formula	space group	case	method	remark	result
the aqueous cleavage of the Zr-N bond of Zr(OH)3-NH2 (a cluster model of the oxidised surface of a nitride of Zr) by acid hydrolysis with H3O⁺	-	3 further explicit waters, etchant at 1 mol/L, hydrolysis	ωB97M-V/C-PCM//B3LYP-D4	this method missed its lab check; the metal has fewer neighbors than in many solids, so may react far more easily than its film; the metal may hold too few waters; ωB97M-V's barriers on metals are below measured ones	overall free-energy barrier ΔG‡ (25 °C, largest climb from the reactants or any earlier minimum) 71.3 kJ/mol; base-10 logarithm of the per-bond Eyring rate in s⁻¹ at 25 °C and an etchant concentration of 1 mol L⁻¹ 0.3
monoclinic hafnium oxide	-	nickel substitutional on hafnium, charge +1, spin 1/2, about C1 symmetry, nucleus: O with 1 Ni at 1.87 Å and 3 Hf at 2.18 to 2.31 Å, 3.82 Å from the atom with the most spin	PBEsol on HSE06 geometries	a lower, rearranged state exists; the ground state is unsure	isotropic hyperfine parameter a for ¹⁷O 3.84 MHz; ¹⁷O axial hyperfine parameter b with A∥ = a + 2b 2.74 MHz; ¹⁷O C_Q -6.43 MHz; N↑ − N↓ in the atom's Voronoi cell -0.007 electrons
gas-phase dissociative electron attachment e⁻ + C5Me5H → C5Me5⁻ + H	-	parent molecule: pentamethylcyclopentadiene	r2SCAN-D4//ωB97X-D3(BJ)	not checked against measurements	thermodynamic threshold (T = 0 K) 1.90 eV
sphalerite (zinc sulfide)	-	antimony substitutional on sulfur	HSE06	the host's gap may be too narrow; not checked against measurements	(+/0) CTL above the VBM 0.89 eV; (+/0) CTL below the CBM 2.48 eV; (0/-) CTL above the VBM 1.53 eV; (0/-) CTL below the CBM 1.85 eV
pristine molybdenum (110) substrate	-	Al atom (in CH3Al; bonded to C, and to 4 Mo of the surface) of the adsorbed product of the step AlMe2* → AlMe* + Me* (earlier: AlMe3 monomer dissociates at its bond to Me), areal coverage of 0.89 per square nanometer	r2SCAN on r2SCAN+rVV10 geometries	the product may have lower forms	Bader effective charge of aluminum in the ground state 1.31 e; final-state Bader charge of Al, including the core-hole charge 0.23 e; increase in the adsorbate's Bader electron population with the core hole (an overestimate of the charge transfer) 1.91
breakup of the free negative ion NbF5(OH2)⁻ into NbF4(OH2) and F⁻ fragments	-	-	ωB97M-V//ωB97X-D3(BJ)	not checked against measurements	dissociation energy at 0 K 3.64 eV
ferroelectric orthorhombic phase of ZrO2 with 12.5% Ge on cation sites, the dopants in a cluster of adjacent sites	-	unstressed, Zr28Ge4O64 simulation cell, uniform polarization switching through a tetragonal intermediate structure	r2SCAN+rVV10	this method missed its lab check; real films switch at far lower fields	E_c,int from the path's maximum slope, forward direction 8.0 MV/cm; intrinsic E_c from the steepest slope of the path (backward) 32.6 MV/cm
a-InGaZnO (In:Ga:Zn = 1:3:2)	-	Ga atom (bonded to 4 O; 3.51 Å from the defect) at an O vacancy holding two H (charge 0; as two H on metals; the missing O was bonded to 2 In, 1 Ga and 1 Zn; nearest metals In at 1.6 Å, Ga at 1.8 Å, Zn at 2.7 Å, In at 3.3 Å and Ga at 3.8 Å)	r2SCAN	not checked against measurements; a learned potential made the glass; the structure isn't a minimum in HSE06; includes a lasting rearrangement of the glass; with the core hole its sign may differ	Ga 1s XPS binding energy shift (initial-state approximation) referenced to the mean of all Ga sites in the defect-free film 0.43 eV; Ga 1s binding energy shift in the initial-state approximation, relative to the same atom without the defect 0.17 eV
interstitial H in amorphous In-Ga-Zn-O with an In:Ga:Zn atomic ratio of 1:2:1	-	+1 charge state, Ga–OH–Zn hydroxyl, d(Ga–O) = 1.87 Å, d(Zn–O) = 1.98 Å, d(H···O) = 1.69 Å to the next O	r2SCAN	a learned potential made the glass; this method's wavenumbers just missed their lab check	ν_O-H (harmonic) 3256 1/cm; d(O–H) 0.987 Å; Bader atomic charge of H 0.61 e
the product complex of the gas-phase reaction Zr(N(CH3)2)4 + HOSiH2OSiH2OH → Zr(OSiH2OSiH2OH)(N(CH3)2)3 + HN(CH3)2	-	singlet; path: proton relay through the neighboring OH; second reactant: a molecular model of a pair of neighbouring silanols; surface modeled: silica	ωB97X-D3(BJ)	-	entropy difference ΔS vs. free reactants (298 K, 1 bar) -243.7 J/(mol K); length of the additional Zr-O bond between the two reactants 2.51 Å; Zr-O Mayer bond order (extra bond between the reactants) 0.29; total Hirshfeld charge of the reactant 1 fragment 0.15 e
single Mo adatom on a clean WC(0001) slab terminated by W	-	-	transition-state theory on RPBE with r2SCAN+rVV10's prefactor	the same calculation in r2SCAN+rVV10 missed its lab check on barriers	single-path hopping rate in the most favourable direction at 25 °C 120000 s⁻¹; single-path hopping rate in the most favourable direction at 100 °C 3.5e+06 s⁻¹; single-path hopping rate in the most favourable direction at 250 °C 1.6e+08 s⁻¹; single-path hopping rate in the most favourable direction at 400 °C 1.4e+09 s⁻¹
the reaction NH* + O* → OH* + N* on Rh(211)	-	-	optB88-vdW//rev-vdW-DF2	not checked against measurements	reaction energy for separately adsorbed reactants and products -0.23 eV
reaction Ti(N(CH3)2)3Cp(g) + 4 AlH3(N(CH3)3)(g) → Al3Ti(s) + AlCp(g) + 4 N(CH3)3(g) + 3 HN(CH3)2(g) + 9/2 H2(g)	-	-	ωB97M-V with measured sublimation enthalpies and rev-vdW-DF2's formation energy of the solid	this method missed its lab check	enthalpy change of the reaction at 298 K 1.23 eV
the aqueous cleavage of the Ge-Ge bond of Ge(GeH3)(OH)2-GeH3 (a cluster model of germanium) by H2F3⁻	-	3 further explicit waters, etchant at 1 mol/L, associative path	PBE0-D3(BJ)/SMD//B3LYP-D4	this method missed its lab check	Gibbs free energy change from the separated reactants to the product complex at 25 °C 12.6 kJ/mol
isolated neutral Cu–Zr atom pair	-	collision: head-on, energy: CM frame, electronic state: lowest found	scalar-relativistic r2SCAN	not checked against measurements	distance of closest approach at 1000 eV 0.603 Å; distance of closest approach at 3000 eV 0.4229 Å
wurtzite gallium nitride	P63mc	diffusion of interstitial palladium, path: the lowest for long-range travel within one plane, charge +2	r2SCAN	a change of spin could lower the barrier; a rival form or path lies close; the supercell may bias an open shell's anisotropy; not checked against measurements	rate of change of the diffusion barrier with equibiaxial tensile strain in the (001) plane -24 meV/%; (∂E_m/∂ε)_min over orientations, uniaxial stress along [100], tension positive -21 meV/%; maximum strain derivative of the migration barrier over orientations, uniaxial stress along [100] (tensile strain positive) 18 meV/%